First-principles data

Crystal	Space group	Case	Theory	Remark	Conduction band minimum below the vacuum level [eV]
VAlO₃	P2₁/m, monoclinic	(100) slab, t_film = 14.7 Å	HISS	not the ground state	3.44
Cu₂SiS₂Se	Imm2, orthorhombic	(010) slab, t_film = 5.5 Å	r²SCAN	-	4.04